r2SCAN+D3(BJ)-ATM predicts that Na_Mo in β-Mn-type Al2Mo3C (1 of 12 replaced) has a substitutional energy of 2.0 eV.

HSEsol predicts that a (110) slab of Ir8V in I4/mmm (11.4 Å thick film) has a work function φ of 5.4 eV.

DFT-r2SCAN gives P_O in InRuBa2O6 in Fm-3m (1 of 18 replaced) (remark: not the ground state) a ⟨dNN⟩ (dopant site, 2-fold coordination) of 2.258 Å and a volumetric strain based on volume per atom of 4.545 %.

DFT-HSE06 gives F_O (next to 2 Nb) in Nb2Ba3NaO9 in P-3m1 (1 of 18 replaced) (remark: doubtful: a missing or small moment may come from starting with too little spin, or none) an average DOS within approximately ±0.4 eV of the Fermi level of 0.332 states/eV per atom.

DFT-r2SCAN gives MgSiSbAs in I212121 a GH of 26.86 GPa, a VRH-averaged elastic modulus E of 69.32 GPa, an isotropic Poisson ratio (VRH) of 0.290, a polycrystalline longitudinal sound velocity of 4.837 km s⁻¹, a polycrystalline shear wave velocity of 2.629 km s⁻¹ and an elastic-constant Debye temperature TD of 292.5 K.

r2SCAN0 gives CsRbNa2Se2 in P4mm a calculated maximum gap around the Fermi energy of 3.864 eV and a calculated HOMO-LUMO gap of 3.864 eV.

PET-OMat-S (machine-learned potential) gives neutral Y_Pt in AgPtY2 in P4/mmm (32-atom supercell, elemental reference states) a ΔEf of 3.4 eV.

DFT-HSE06 predicts that Ga4P2SbAs in Pm has a calculated band-gap energy of 0.8 eV.

MS1 predicts that Cu_Mg in SnSc2MgO6 in R3 (1 of 4 replaced) (remark: doubtful: it includes the strain energy of another functional's geometry) has a substitutional energy of 5.3 eV.

r2SCAN+D3(BJ)-ATM gives Se_O (site 1 of 2) in 9R-RuBaO3 in R-3m (1 of 18 replaced) an average DOS within approximately ±0.4 eV of the Fermi level of 0.580 states/eV per atom.

DFT-HSE06 predicts that Y2Ge3 in Immm has a calculated band-gap energy of 0.0 eV.

DFT-HSE06 predicts that epsilon-FeSi in P213 has a calculated maximum gap around the Fermi energy of 1.477 eV and a calculated HOMO-LUMO gap of 1.477 eV. Experimentally, it has a band gap of 0.06 eV (B20, approximate value).